Computed values

When AlAuB4 [P6/mmm, no. 191] is calculated with DFT (LDA), the electronic density of states near the Fermi level (within about 0.2 eV) is 0.136 states/eV per atom.
When SrAu3Al2 [P6/mmm, no. 191] is calculated with DFT-r2SCAN, the density ρ is 9.956 g/cc, the average distance from each atom to its closest neighbor is 2.762 angstrom, the a is 5.967 angstrom, the unit-cell parameter c is 3.962 angstrom and the average of the 8 shortest interatomic distances from the Au site is 2.804 angstrom.
When ordered Hg0.25Zn0.75S0.75Te0.25 [R3m, no. 160] (+1.6% equibiaxial strain in (0001), other strain components zero) is calculated with DFT-r2SCAN, the average distance from each atom to its closest neighbor is 2.429 angstrom, the distance from zinc to the closest atom in its first coordination shell is 2.345 angstrom and the maximum first-shell Zn–neighbour separation r_max is 2.660 angstrom.
We ran PBEsol+DMFT on W6CoPtNi4 [Amm2, no. 38] (in the Fe6CoPtNi4 lattice) and found that its largest paramagnetic-state d-shell local moment at long times is 0.145 μB, its largest instantaneous d-shell magnetic moment is 1.413 μB and its mass enhancement factor is 1.134.